{"formula": "OH-terminated amorphous Ta₂O₅ (4.7 OH nm⁻²)", "case": "reaction [C2H5O]* + MoCl5 → Cl* + [C2H5O]MoCl4 at a full inhibitor layer of ethanol (bound by EtOH + OH* → C2H5O* + H2O; 4.7 per nm²), 1.27 nm² surface unit cell", "xc": "HSE06-D3(BJ)//r2SCAN+rVV10", "remark": "not checked against measurements; a higher saddle may lie on the way; from a constrained structure, not a true saddle; one patch of a glass that a learned potential made; the products lie above the transition state; the slab has a lower form; the top may be a constrained point on the way into the layer", "transition-state energy (relative to the separated reactants) [eV]": -0.58}
{"formula": "OH-terminated amorphous SiO₂ (4.1 OH nm⁻²)", "case": "reaction Ru(tmm)(CO)3 → Ru(tmm)(CO)2* + CO (Ru(tmm)(CO)3 = tricarbonyl(trimethylenemethane)ruthenium) at a full inhibitor layer of HCOOH (bound by HCOOH + OH* → CHO2* + H2O; 4.1 per nm²), 1.45 nm² surface unit cell", "xc": "ωB97M-V//r2SCAN+rVV10", "remark": "not checked against measurements; an unconfirmed saddle; one patch of a glass that a learned potential made; the slab has a lower form", "transition-state energy (relative to the separated reactants) [eV]": 1.05, "activation barrier (from the adsorbed state) [eV]": 1.62, "shift of the transition-state energy by the inhibitor (inhibited less uninhibited surface, each at its best site) [eV]": 0.21}